First-principles data

At the MS1 level, a Co dopant on a Ni site (CoNi) (site 5 of 5) in MnFeNi6 (P4/mmm) (x_Co = 8.33%) shows a mean density of states in a window of roughly ±0.4 eV centred on E_F of 0.507 states/eV per atom, a spin polarization ratio near the Fermi energy of -24.46 %, a total spin magnetic moment of the cell of 22.13 μ_B and a largest single-site spin moment (m_max) of 3.533 μ_B.

At the DFT (PBEsol) level, V substituting for Ti in TiIr3 (P63/mmc) (1 in 6) shows a mean density of states in a window of roughly ±0.4 eV centred on E_F of 0.814 states/eV per atom.

At the r2SCAN meta-GGA level, Pd substituting for Cu in ScNiCu (I4mm) (1 in 9) shows a mean density of states in a window of roughly ±0.4 eV centred on E_F of 0.682 states/eV per atom.

According to DFT (PBEsol), a Se dopant on a C site (SeC) (site 2 of 5) in Zr2Ta2MoC5 (Imm2) (1 of 15 replaced) (remark: doubtful: it relaxed to a cell whose proportions differ from the given one's by over 8%) has a mean density of states in a window of roughly ±0.4 eV centred on E_F of 0.353 states/eV per atom.

According to optB86b-vdW, a neutral H interstitial (H_i) in Hf2ZrPd9 (P4/mmm) (simulation box of 24 atoms) (remark: doubtful: the average over energy may be far from the value at the Fermi level itself, and can even change the other way) has a mean density of states in a window of roughly ±0.4 eV centred on E_F of 0.324 states/eV per atom.

At the DFT (PBEsol) level, a neutral In antisite on the Ru site (InRu) (next to 6 Ru and 8 Ta) in Ta2Ru3In (P4/mmm) (simulation box of 24 atoms) shows a mean density of states in a window of roughly ±0.4 eV centred on E_F of 0.767 states/eV per atom.

At the DFT (PBEsol) level, a neutral Ba self-interstitial (Ba_i) in Ba2CaTaO6 (C2/m) (simulation box of 30 atoms) shows a mean density of states in a window of roughly ±0.4 eV centred on E_F of 0.511 states/eV per atom.

According to DFT (PBEsol), a neutral O interstitial in CaPtP (P213) (24-atom cell) has a mean density of states in a window of roughly ±0.4 eV centred on E_F of 0.344 states/eV per atom.

At the r2SCAN+D3(BJ)+SOC level, IrSn2 (Fm-3m) shows a mean density of states in a window of roughly ±0.4 eV centred on E_F of 0.384 states/eV per atom.

According to optB88-vdW, Ir2Ni5Ga (Fmmm) has a mean density of states in a window of roughly ±0.4 eV centred on E_F of 1.326 states/eV per atom.

At the DFT-LDA level, an I dopant on a Te site (ITe) (next to 3 Ge and 3 Te) in GeSb2Te4 (R-3m) (+1.5% biaxial strain in the (0001) plane (indexed on the ordered cell), 6.25% I doping) shows a mean density of states in a window of roughly ±0.4 eV centred on E_F of 0.429 states/eV per atom.

At the rVV10 level, a Bi dopant on a Te site (BiTe) (site 3 of 3) in Hf3ZrS5Te3 (P3m1) (1 of 12 replaced) shows a mean density of states in a window of roughly ±0.4 eV centred on E_F of 0.275 states/eV per atom.

According to HSE06 hybrid DFT, TiPdSi (P-62m) has a mean density of states in a window of roughly ±0.4 eV centred on E_F of 0.414 states/eV per atom.

According to WC, a neutral B interstitial in Ti3Rh2In3 (P-62m) (24-atom cell) has a mean density of states in a window of roughly ±0.4 eV centred on E_F of 0.689 states/eV per atom.

According to TM, V6RhGa (Pm-3) has a mean density of states in a window of roughly ±0.4 eV centred on E_F of 1.090 states/eV per atom.

According to vdW-DF2, La2Au4Ga3Sb (P-4m2) has a mean density of states in a window of roughly ±0.4 eV centred on E_F of 0.516 states/eV per atom.

According to r2SCAN meta-GGA, AlB2-type NbB2 (P6/mmm) has a mean density of states in a window of roughly ±0.4 eV centred on E_F of 0.335 states/eV per atom.

According to BEEF-vdW, a F dopant on an O site (FO) in Cs3PtO4 (I4/mmm) (1 of 16 replaced) has a mean density of states in a window of roughly ±0.4 eV centred on E_F of 0.884 states/eV per atom.

According to MS1, a neutral missing Au atom (VAu) in Mg3Au2Zn2 (Cmmm) (simulation box of 28 atoms) has a mean density of states in a window of roughly ±0.4 eV centred on E_F of 0.280 states/eV per atom.

According to DFT (PBEsol), a neutral S-on-Sn antisite in WTiSn2S8 (C2/m) (24-atom cell) (remark: doubtful: the cell's symmetry or starting geometry may have kept it from a lower structure) has a mean density of states in a window of roughly ±0.4 eV centred on E_F of 0.346 states/eV per atom.

At the r2SCAN+rVV10 level, Ag2Mn2TiSe6 (P-31m) shows a mean density of states in a window of roughly ±0.4 eV centred on E_F of 0.388 states/eV per atom, a spin polarization ratio near the Fermi energy of 87.68 % and a largest single-site spin moment (m_max) of 4.006 μ_B.

According to BLYP, Ti3IrO (Cmcm) has a mean density of states in a window of roughly ±0.4 eV centred on E_F of 0.703 states/eV per atom.

According to r2SCAN+rVV10, VAl12 (Im-3) has a mean density of states in a window of roughly ±0.4 eV centred on E_F of 0.494 states/eV per atom.

At the AM05 level, Hf3AlN (Cmcm) shows a mean density of states in a window of roughly ±0.4 eV centred on E_F of 0.517 states/eV per atom.

At the HSE06 hybrid DFT level, a neutral missing Ge atom (VGe) (site 3 of 3) in SnGe7 (R3) (simulation box of 32 atoms) shows a mean density of states in a window of roughly ±0.4 eV centred on E_F of 0.191 states/eV per atom.

According to vdW-DF3-opt1, Ti6CoGa2 (P-62m) has a mean density of states in a window of roughly ±0.4 eV centred on E_F of 1.223 states/eV per atom.

According to DFT (PBEsol), Mg8Ga2SnPb (I4/mmm) has a mean density of states in a window of roughly ±0.4 eV centred on E_F of 0.340 states/eV per atom, a modulus of rigidity (Hill average) of 24.88 GPa, a VRH Young's modulus of 62.48 GPa, a maximum zone-centre phonon frequency ω_max of the modelled cell of 247.6 1/cm, a mixing energy relative to Mg4GaSn and Mg4GaPb in the P4/mmm structure of 0.223 meV per atom and a ν_VRH of 0.256.

According to DFT (PBEsol), the (010) surface of RuSb (Pnma) (5.7 Å thick film) has a mean density of states in a window of roughly ±0.4 eV centred on E_F of 1.167 states/eV per atom.

According to HSE06 hybrid DFT, an isolated sheet of NbMo2Se4Te2 has a mean density of states in a window of roughly ±0.4 eV centred on E_F of 0.305 states/eV per atom.

According to SOGGA, Rh4Cu2Ag3 (Immm) has a mean density of states in a window of roughly ±0.4 eV centred on E_F of 1.233 states/eV per atom.

At the r2SCAN meta-GGA level, Sr2Bi3 (Pnna) shows a mean density of states in a window of roughly ±0.4 eV centred on E_F of 0.280 states/eV per atom.

At the HSE06 hybrid DFT level, PdPt3Cu4 (Im-3m) (remark: doubtful: the average over energy may be far from the value at the Fermi level itself, and can even change the other way) shows a mean density of states in a window of roughly ±0.4 eV centred on E_F of 0.682 states/eV per atom.